yavapaiite-type BaTiP2O8 was studied in DFT-r2SCAN, where its elastic modulus c44 equals 48.8 GPa, its elastic modulus c55 equals 38.5 GPa, its elastic modulus c66 equals 54.8 GPa, its elastic modulus c15 equals -19.3 GPa, its elastic modulus c25 equals -16.0 GPa and its elastic modulus c35 equals -8.1 GPa.
Fe2MoB4 (Immm) was studied in DFT-r2SCAN, where its elastic modulus c11 equals 555 GPa, its elastic modulus c12 equals 150 GPa, its elastic modulus c13 equals 117 GPa, its elastic modulus c22 equals 466 GPa, its elastic modulus c23 equals 147 GPa and its elastic modulus c33 equals 502 GPa.
Within DFT-r2SCAN, Ga2O3 (P63/mmc) is found to have an elastic modulus c11 of 342 GPa, an elastic modulus c12 of 232 GPa, an elastic modulus c13 of 115 GPa, an elastic modulus c33 of 351 GPa and an elastic modulus c44 of 104 GPa.
C11H17NO3 (P1) was studied in r²SCAN+rVV10, where its elastic modulus c45 equals -4.1 GPa, its elastic modulus c46 equals -0.1 GPa and its elastic modulus c56 equals -3.1 GPa.
Within r²SCAN+U, MnTeO4 (P2/c) is found to have an elastic modulus c44 of 70.0 GPa, an elastic modulus c55 of 65.6 GPa, an elastic modulus c66 of 69.2 GPa, an elastic modulus c15 of 18.8 GPa, an elastic modulus c25 of 3.2 GPa and an elastic modulus c35 of 32.8 GPa.
Within DFT-r2SCAN, Ta2NbWB4 (Amm2) is found to have an elastic modulus c11 of 588 GPa, an elastic modulus c12 of 193 GPa, an elastic modulus c13 of 157 GPa, an elastic modulus c22 of 534 GPa, an elastic modulus c23 of 180 GPa and an elastic modulus c33 of 589 GPa.
Within DFT-r2SCAN, Heusler SnTiCo2 (Fm-3m) is found to have an elastic modulus c11 of 260 GPa, an elastic modulus c12 of 129 GPa and an elastic modulus c44 of 115 GPa.
Ni2SmGe2 (I4/mmm) was studied in DFT-r2SCAN, where its elastic modulus c11 equals 220 GPa, its elastic modulus c12 equals 65.9 GPa, its elastic modulus c13 equals 94.8 GPa, its elastic modulus c33 equals 187 GPa, its elastic modulus c44 equals 57.6 GPa and its elastic modulus c66 equals 44.2 GPa.